alpha-Dy by DFT (r2SCAN) -> shear modulus 29 GPa, Young's modulus 71 GPa; vs measured: shear modulus = 24.8 GPa (hcp), Young's modulus = 61.4 GPa (α, hexagonal)
Ba2AsCl in R-3m by r2SCAN+rVV10 -> shear modulus 18 GPa, Young's modulus 44 GPa
tetragonal YOF in P4/nmm by DFT (r2SCAN) -> shear modulus 57 GPa, Young's modulus 150 GPa
SrCu₂Sn₂ in C2/m by r2SCAN+rVV10 -> shear modulus 36 GPa, Young's modulus 91 GPa
2H-AgCoO₂ by r2SCAN+rVV10 -> shear modulus 58 GPa, Young's modulus 158 GPa
D03 NdMg₃ by r2SCAN+rVV10 -> shear modulus 31 GPa, Young's modulus 74 GPa
La₇Sn₃N₂ in Cmmm by DFT-PBEsol -> shear modulus 35 GPa, Young's modulus 88 GPa
SnIrO₄ in Cmmm by DFT (r2SCAN) -> shear modulus 91 GPa, Young's modulus 241 GPa
Li₂CdAl in Pmma by DFT (r2SCAN) -> shear modulus 33 GPa, Young's modulus 79 GPa
Cs₂Ag₃In in Pmma by DFT (r2SCAN) -> shear modulus 14 GPa, Young's modulus 34 GPa
Au2V2O7 in C2/c by r2SCAN+U -> shear modulus 13 GPa, Young's modulus 34 GPa
Ba3Cr2MoO9 in P63/mmc by DFT (r2SCAN) -> shear modulus 86 GPa, Young's modulus 215 GPa